Computed values

When a neutral V vacancy in TiV2MoO10 [P4] (28-atom cell) is calculated with TM, the cell spin magnetic moment is 1 Bohr magnetons.
When germanium at the antimony position (GeSb) in Ga6As5Sb [P3m1] (1 out of 4) is calculated with r²SCAN+D3(BJ)-ATM (remark: doubtful: the moment doesn't fit the electron count, so bands are partly filled on this k-mesh), the cell spin magnetic moment is 0.556 Bohr magnetons and the largest local magnetic moment (spin contribution) is 0.064 Bohr magnetons.